Task: estimate the DFT (r2SCAN) result for SrSc4HfN6 in P-3m1.
Answer: total magnetic moment per atom 0.0 μ_B/atom